DFT results

3C-silicon carbide, vacancy–H defect pair (Va_Si–H_i), 3C stacking, S = 1 center with charge -1, roughly C_3v-symmetric by DD-PBE0 on HSE06 geometries (remark: such values missed their lab check; not corrected for spin contamination) → spin-spin contribution to the zero-field splitting D 1823 MHz, magnitude of the transverse zero-field splitting from dipolar spin-spin coupling alone 0.00 MHz